formula, symmetry, case, theory, uniaxial magnetocrystalline anisotropy constant Ku (positive for easy axis) [MJ/m³], orbital moment m_orb of the most strongly magnetic element [μ_B], isotropic Poisson ratio (VRH), polycrystalline longitudinal sound velocity [km s⁻¹], polycrystalline transverse sound velocity [km s⁻¹], ΘD (elastic) [K]
tetragonal IrFe3Hf4, P4/mmm, -, DFT (LDA), 0.011, 0.012, 0.365, 4.386, 2.020, 274.6
NbVFe, P4/mmm, 1 + 1 superlattice, DFT (LDA), -0.008, 0.010, 0.389, 5.999, 2.555, 363.9